Calculated properties

DFT-PBEsol predicts that an ordered AlP0.6As0.4(100) slab in C2, no. 5 (4.4 Å slab) has a workfunction of 4.79 eV.
DFT-HSE06 gives an Au6Zn8Ga(0001) slab in R-3, no. 148 (10.7 Å slab) a workfunction of 4.25 eV.
DFT-r2SCAN gives the (110) surface of PdCu2Al in F-43m (4.2 Å film) a workfunction of 4.80 eV.
DFT-r2SCAN predicts that an Au2Cu3InSn6(11-20) slab in R-3, no. 148 (3.7 Å slab) (remark: doubtful) has a workfunction of 4.42 eV.
DFT-PBEsol gives the (10-11) surface of Ir2Cu3 in R-3m (6.9 Å film) a workfunction of 4.99 eV.
DFT-PBEsol predicts that the (11-20) surface of CaPtAl2 in R3m (4.3 Å film) has a workfunction of 2.88 eV.
DFT-HSE06 predicts that a Mn3Pd7(100) slab in C2/m, no. 12 (6.8 Å slab) (remark: not the ground state) has a workfunction of 4.26 eV.
DFT-PBEsol predicts that a Ti4CrAlC2(11-20) slab in P-6m2, no. 187 (4.5 Å slab) has a workfunction of 3.62 eV.
DFT-PBEsol predicts that the (001) surface of Cs4PtO4 in I4/m (8.8 Å film) has a workfunction of 2.42 eV.
DFT-HSE06 gives a CoAuAgSn2(11-20) slab in P3m1, no. 156 (4.3 Å slab) (remark: doubtful: the cells may differ in a second way, such as a distortion that only some of them made, so their differences needn't come from the stated change) a workfunction of 4.06 eV.
DFT-PBEsol predicts that a (010) film of Pt5Ni (about 12 Å thick, with Ir for the outermost Pt) has a workfunction of 5.75 eV.
optB88-vdW predicts that the (100) surface of PdZrAs2 in P4/nmm (9.7 Å film) has a workfunction of 4.70 eV.
r2SCAN+D3(BJ) gives a Pd4Au3Al(100) slab in I4/mmm, no. 139 (4.1 Å slab) a workfunction of 5.14 eV.
HISS+SOC predicts that a CuGaGe(110) slab in F-43m, no. 216 (4.1 Å slab) has a workfunction of 4.58 eV.
HSEsol gives the (001) surface of Ti5C4O in Immm (7.6 Å film) a workfunction of 3.58 eV.
DFT (LDA) predicts that a SrMg2SnSi(100) slab in I4mm, no. 107 (9.2 Å slab) has a workfunction of 3.00 eV.
r2SCAN+rVV10 gives a MoCoGa(110) slab in F-43m, no. 216 (11.8 Å slab) a workfunction of 4.56 eV.
r2SCAN+SOC predicts that the (100) surface of Zr3Se2 in I4/mmm (5.5 Å film) has a workfunction of 3.61 eV.
DFT-r2SCAN gives a VAl5(10-10) slab in P6322, no. 182 (8.4 Å slab) a workfunction of 3.97 eV.
DFT-r2SCAN predicts that the (101) surface of PtIn4 in P4/nbm (4.3 Å film) has a workfunction of 4.13 eV.
DFT-HSE06 predicts that a Nb2FeGa3(10-10) slab in P63/mmc, no. 194 (13.1 Å slab) (remark: doubtful) has a workfunction of 4.18 eV.
rVV10 predicts that an isolated sheet of Nb2CSe2 in P-3m1, no. 164 (1 monolayer) has a workfunction of 5.20 eV.
DFT-HSE06 predicts that a LuPb2(101) slab in I4/mmm, no. 139 (10.9 Å slab) has a workfunction of 3.74 eV.
DFT (LDA) predicts that a (100)-oriented film of Au3CuIn (~8 Å thick, indexed on the ordered crystal's axes) has a workfunction of 4.83 eV.
DFT (LDA) predicts that the (110) surface of Y4RuCu3 in P4/mmm (7.2 Å film) has a workfunction of 3.02 eV.
DFT-PBEsol gives an Y6AsSe5(010) slab in C2/m, no. 12 (12.1 Å slab) a workfunction of 2.83 eV.
r2SCAN+rVV10 gives a RuPt2Ni2Al5(110) slab in P4mm, no. 99 (8.5 Å slab) a workfunction of 4.90 eV.
DFT-HSE06 gives a Hf2Rh2Au(100) slab in P4/mbm, no. 127 (3.7 Å slab) a workfunction of 4.46 eV.
DFT-PBEsol gives a MgGa(11-20) slab in P-6m2, no. 187 (9.5 Å slab) a workfunction of 3.43 eV.
DFT-PBEsol gives a BaIrSnGe(100) slab in P4/nmm, no. 129 (4.2 Å slab) a workfunction of 3.93 eV.
DFT (LDA) gives a Pd2AgSn2(10-10) slab in P-3m1, no. 164 (7.8 Å slab) a workfunction of 4.75 eV.
DFT-r2SCAN gives a Pt2Cu3Al2(11-20) slab in R3m, no. 160 (4.1 Å slab) a workfunction of 4.72 eV.